Computed values

When tetragonal Sn4C5 [#87] is calculated with DFT-HSE06, the DOS near EF (about ±0.2 eV) is 0.429 states/eV per atom.